monoclinic ZrO2 (space group P21/c), Ni on Zr's site, charge -2, spin 1, about C1 symmetry, nucleus: O with 2 Zr at 1.97 to 2.09 Å and 1 Ni at 1.98 Å, 1.98 Å from the atom with the most spin
functional: DD-PBE0 on HSE06 geometries
¹⁷O Fermi contact term: -23.7 MHz
anisotropic ¹⁷O hyperfine coupling constant b (A∥ = a + 2b): -4.98 MHz
¹⁷O nuclear quadrupole coupling e²Qq/h: -1.07 MHz
spin density integrated over the atom's Voronoi cell: 0.048 electrons

ZnO, Mg–vacancy defect pair (Mg_Zn–V_O), net spin 0 μB at charge +2 and 1 μB at charge +1
functional: DD-r2SCAN
remark: one charge is never the lowest (negative U); the pair isn't bound at some charges
(+2/+1) charge transition level above the VBM: 2.52 eV
(+2/+1) charge transition level below the CBM: 0.83 eV

the reaction MoO2(acac)2* → MoO2(acac)* + acac* on Mo(110) precovered with 1.7 acac per nm², 1.75 nm² cell, acac: acetylacetonate
functional: harmonic transition-state theory on optB88-vdW//rev-vdW-DF2
remark: the same calculation in rev-vdW-DF2 missed its lab check on clean surfaces' barriers; the layer rearranges into a higher form than its reference, and a lower one may exist; the search may have missed a lower arrangement of the layer; may be too fast, as any rise to the separated fragments isn't counted
log10 of the forward rate coefficient in s⁻¹ at 200 °C: 0.8
log10 of the forward rate coefficient in s⁻¹ at 300 °C: 2.9
log10 of the forward rate coefficient in s⁻¹ at 400 °C: 4.4
log10 of the reactive sticking coefficient at 300 °C, neglecting site blocking by the layer: 0.0

aniline adsorbed on GaN(0001), with three F for every four top Ga atoms, coverage 0.95 per nm², intact
functional: rev-vdW-DF2//r2SCAN+rVV10
remark: not checked against measurements; the slab has an unscreened polarization field; a bond of the surface opens
adsorption energy, defined as E(adsorbate/surface) − E(surface) − E(free adsorbate): -2.78 eV